Q: What does transition-state theory on optB88-vdW//r²SCAN+rVV10 give for the reaction Hf(NMe2)4 → Hf(NMe2)3* + NMe2* (Hf(NMe2)4 = tetrakis(dimethylamido)hafnium) at a full inhibitor layer of pyridine (bound by pyridine → C5H4N* + ½ H2; 4.2 per nm²), less one molecule per cell, on bare platinum(111) (lateral cell area 1.67 nm², under 10 Pa of gas) (remark: not checked against measurements; from a constrained structure, not a true saddle; the product can fall back, so it assumes a further step that takes 1 s; with estimated vibrations)?
A: The log10 of the net rate per site in s⁻¹, ignoring competing reactions (150 °C) is -29.9, the log10 of the net rate per site in s⁻¹, ignoring competing reactions (250 °C) is -27.7 and the log10 of the net rate per site in s⁻¹, ignoring competing reactions (350 °C) is -26.2.

Q: What does transition-state theory on optB88-vdW//r²SCAN+rVV10 give for trihydrido(trimethylamine)aluminium adsorbed on a full inhibitor layer of butanethiol (bound by BuSH → C4H9S* + ½ H2; 6.1 per nm²), less one molecule per cell, on bare copper(111) (lateral cell area: 1.48 nm²) (remark: not checked against measurements; it binds more strongly between the inhibitors; rates may be too high at low temperature; with estimated vibrations)?
A: The log10 of the rate constant of molecular desorption in s⁻¹ (150 °C) is 11.1, the log10 of the rate constant of molecular desorption in s⁻¹ (250 °C) is 12.1 and the log10 of the rate constant of molecular desorption in s⁻¹ (350 °C) is 12.8.

Q: What does transition-state theory on optB88-vdW//r²SCAN+rVV10 give for the reaction [C11H26NSi]* + HfCp(NMe2)3 → NMe2* + [C11H26NSi]Hf(C5H5)(NMe2)2* (HfCp(NMe2)3 = (cyclopentadienyl)tris(dimethylamido)hafnium) at a full inhibitor layer of (dimethylamino)dimethyl(octyl)silane (bound by SiMe2(nOct)(NMe2) → SiC12H28N* + ½ H2; 1.9 per nm²), less one molecule per cell, on bare ruthenium(0001) (lateral cell area 1.57 nm², under 10 Pa of gas) (remark: not checked against measurements; from a constrained structure, not a true saddle; the reference layer relaxed to a lower form; with estimated vibrations)?
A: The log10 of the rate constant of the reaction from the adsorbed state in s⁻¹ (250 °C) is -22.9.

Task: estimate the r²SCAN+rVV10 result for tetraisopropoxohafnium adsorbed on TiN(111), with a full layer of O in the places of the next N, and H on one O in three (1.62 nm² cell) (remark: not checked against measurements).
Answer: molecular adsorption energy (negative if bound) -2.86 eV

Task: estimate the r²SCAN+rVV10 result for the reaction Ru(PhEt)(Et-chd) → Ru(PhEt)* + Et-chd (with further changes of bonds; Ru(PhEt)(Et-chd) = (1-ethyl-1,4-cyclohexadiene)(ethylbenzene)ruthenium) on α-cristobalite SiO2(101) slab with 4.9 Si-H terminations per nm² of surface (lateral cell area: 1.63 nm²) (remark: not checked against measurements; other bonds change too).
Answer: reaction energy (from the separated reactants to the separated products) 1.05 eV

Task: estimate the transition-state theory on HSE06-D3(BJ)//r²SCAN+rVV10 result for MoF6 adsorbed on chlorinated monoclinic HfO2(-111) surface with 2.3 terminal and 6.9 bridging Cl atoms per nm² (lateral cell area 1.31 nm², under 10 Pa of gas) (remark: not checked against measurements; includes the strain of a crowded layer).
Answer: log10 of the equilibrium fractional coverage by the intact molecule, ignoring reactions (250 °C) -8.2

Task: estimate the HSE06-D3(BJ)//r²SCAN+rVV10 result for H2O adsorbed on a full inhibitor layer of 1,2,4-triazole (bound by triazole + NH2* → C2H2N3* + NH3; 3.4 per nm²) on a-Si3N4 surface bearing 4.3 NH2 groups and 4.3 NH groups per nm² (lateral cell area: 1.16 nm²) (remark: r2SCAN+rVV10 missed its lab check on layers' densities and losses; one patch of a glass that a learned potential made; the slab has a lower form).
Answer: molecular adsorption energy (negative if bound) -0.68 eV

Task: estimate the rev-vdW-DF2//r²SCAN+rVV10 result for the reaction MoO2(acac)2 → MoO2(acac)* + acac* (MoO2(acac)2 = bis(acetylacetonato)dioxomolybdenum) on hydroxylated monoclinic ZrO2(-111), with 4.5 bridging OH per nm² (1.33 nm² cell) (remark: r2SCAN+rVV10 missed its lab check on barriers; a lower path may exist; includes a rearrangement of the surface; the saddle may be that of another motion).
Answer: activation barrier (from the adsorbed state) 0.82 eV

Task: estimate the rev-vdW-DF2//r²SCAN+rVV10 result for the reaction O-[C5H10F3Si]* + MoCl5 → O-MoCl4* + [C5H10F3Si]Cl at a full inhibitor layer of (dimethylamino)dimethyl(3,3,3-trifluoropropyl)silane (bound by SiMe2(C2H4CF3)(NMe2) + H* → SiC5H10F3* + C2H7N; 1.8 per nm²) on a-Al2O3 (7.2 OH/nm²) (lateral cell area: 1.11 nm²) (remark: not checked against measurements; one patch of a glass that a learned potential made; other bonds change too; the slab has a lower form).
Answer: reaction energy (from the separated reactants to the adsorbed products) -0.77 eV and reaction energy (from the separated reactants to the separated products) -0.94 eV

Q: What does HSE06-D3(BJ)//r²SCAN+rVV10 give for the reaction SnCl4 → SnCl3* + Cl* on dimerized Si(100)-(2×1) surface saturated with one H atom per dimer atom (lateral cell area: 1.18 nm²) (remark: r2SCAN+rVV10 missed its lab check on barriers; an approximate top, which may be no true saddle)?
A: The activation barrier (from the adsorbed state) is 1.30 eV and the transition-state energy (relative to the separated reactants) is 0.73 eV.

Q: What does optB88-vdW//r²SCAN+rVV10 give for the reaction Mo(cht)(CO)2* + H2 → Mo(cht)(CO)(H2)* + CO on Cu2O(100) with 5.6 bridging OH per nm² (a model of copper's native oxide), carrying the product of Mo(cht)(CO)3 → Mo(cht)(CO)2* + CO (1.43 nm² cell) (remark: not checked against measurements; an unconfirmed saddle)?
A: The transition-state energy (relative to the separated reactants) is 1.17 eV.

Task: estimate the transition-state theory on optB88-vdW//r²SCAN+rVV10 result for the reaction [C2H5O]* + HfCl4 → Cl* + [C2H5O]HfCl3 at a full inhibitor layer of ethanol (bound by EtOH → C2H5O* + ½ H2; 7.8 per nm²), less one molecule per cell, on bare cubic TaN(100), distorted (1.54 nm² cell, gas at 10 Pa) (remark: not checked against measurements; a higher saddle may lie on the way; an unconfirmed saddle; in the adsorbed product the ligand only bridges to the surface; its electronic state is in doubt; the ideal slab's distortion is peculiar to this cell; with estimated vibrations).
Answer: log10 of the net rate per site in s⁻¹, ignoring competing reactions (150 °C) -27.0, log10 of the net rate per site in s⁻¹, ignoring competing reactions (250 °C) -22.0 and log10 of the net rate per site in s⁻¹, ignoring competing reactions (350 °C) -18.6